DFT results

ScMgAuAl [#216]
functional: DFT (r2SCAN)
imaginary part of the dielectric constant due to interband transitions at 3 eV: 18
imaginary part of the dielectric constant due to interband transitions at 5 eV: 6.5

Ba<sub>2</sub>Pd<sub>2</sub>Al [#15]
functional: DFT (r2SCAN)
imaginary part of the dielectric constant due to interband transitions at 3 eV: 6.9
imaginary part of the dielectric constant due to interband transitions at 5 eV: 4.5